crystal & case & theory & remark & energy of the molecule beside the bond before it reacts (relative to the free gas and the empty glass) [eV] \\
\hline
a-SiC:H with 42 at.% H (modeled as Si$_{40}$C$_{44}$H$_{60}$) & reaction Si-H + HF → Si-F + H2 of one molecule with one Si-H bond, scissile bond 1.5 Å, one site picked for low product energy, Si reaction center bound to 1 H and 3 C, departing H bound to 1 Si & r2SCAN on r2SCAN+rVV10 geometries & not checked against measurements; the glass is a bond-switching model & -0.31 \\
organosilicate glass (SiCOH) with one methyl group to three Si (modelled as Si30C10O55H30) & reaction Si-CH3 + HF → Si-F + CH4 of one molecule with one Si-CH3 bond, at one 1.83 Å bond picked as typical, with the attacked Si bonded to 3 O and 1 C, and the leaving C to 3 H and 1 Si at angles of 110°, 110° and 112° to the bond & r2SCAN on r2SCAN+rVV10 geometries & not checked against measurements; the glass is a bond-switching model & -0.36 \\
boron-doped amorphous silica (4 B per 15 Si, Si$_{30}$B$_8$O$_{72}$ supercell) & reaction B-O + HF → B-F + H-O of one molecule with one B-O bond, at one 1.37 Å bond between the attacked B (bonded to 3 O) and the leaving O (bonded to 1 B and 1 Si, bond angle 124°), selected for its low transition state & r2SCAN on r2SCAN+rVV10 geometries & not checked against measurements; the glass is a bond-switching model & -0.45 \\
hydrogenated amorphous silicon carbonitride (a-SiCN:H, 39 at.% H, Si$_{36}$N$_{22}$C$_{28}$H$_{54}$ cell) & reaction Si-N + H2O → Si-OH + H-N of one molecule with one Si-N bond, single representative site, d(Si–N) = 1.77 Å, attacked Si coordination: 1 N + 3 C, leaving N coordination: 3 Si, ∠Si–N–Si = 113° and 119° to the breaking bond & r2SCAN on r2SCAN+rVV10 geometries & not checked against measurements; the glass is a bond-switching model & -0.31 \\
Si$_{44}$N$_{62}$H$_{26}$ model of a-SiN:H with 20% hydrogen content & reaction Si-H + HF → Si-F + H2 of one molecule with one Si-H bond, one 1.47 Å bond taken as typical, bond lengths at the attacked Si: 1.47 Å to H and 1.72, 1.75, 1.85 Å to N, outgoing H attached to 1 Si & r2SCAN+rVV10 & not checked against measurements; the glass is a bond-switching model; other bonds change too & -0.18 \\
OSG (SiCOH) with a Si-CH$_2$-Si to Si-O-Si ratio of 1:3 (Si$_{32}$C$_{16}$O$_{48}$H$_{32}$ cell) & reaction Si-C + NH3 → Si-NH2 + H-C of one molecule with one Si-C bond, for one 1.84 Å Si–C bond selected for low product energy, attacked Si coordinated by 3 O and 1 C, leaving C by 2 H and 2 Si, at 106°, 111° and 117° to the breaking bond & rev-vdW-DF2 on r2SCAN+rVV10 geometries & not checked against measurements; the glass is a bond-switching model & -0.44 \\
low-density a-SiO$_2$ & reaction Si-O + H2O → Si-OH + H-O of one molecule with one Si-O bond, one representative site, d(Si–O) = 1.63 Å, ∠Si–O–Si = 127°, attacked Si bound to 4 O, leaving O to 2 Si & r2SCAN+rVV10 & not checked against measurements; the glass is a bond-switching model & -0.48 \\
Si$_{32}$P$_4$O$_{74}$ model of phosphosilicate glass with one phosphorus atom per eight silicon atoms & reaction Si-O + H2O → Si-OH + H-O of one molecule with one Si-O bond, one representative site, d(Si–O) = 1.62 Å, ∠Si–O–Si = 137°, attacked Si bound to 4 O, leaving O to 2 Si & PBE0-D3(BJ) on r2SCAN+rVV10 geometries & not checked against measurements; the glass is a bond-switching model; includes a lasting rearrangement of the glass & -0.38 \\